DFT results

According to DFT (LDA), perovskite SrHfO3 with 6 Ca for Sr in 8 formula units (one quasi-random cell, stress-free) (remark: not checked against measurements) has an E_form from 0.25 perovskite-type SrHfO₃ and 0.75 perovskite-type CaHfO₃ of 37.9 meV per formula unit.